DFT results

At the r²SCAN+SOC level, Li2ScF5 in Immm (at 6 GPa) shows a mean atomic volume of 11.8 Å³/atom.
At the DFT (LDA) level, hexagonal InGaO₃ (at 3 GPa) shows a calculated Eg of 1.83 eV. As measured, InGaO3 (β-Ga2O3 type, C2/m) at ambient pressure has a band gap of 3.3 eV (approximate).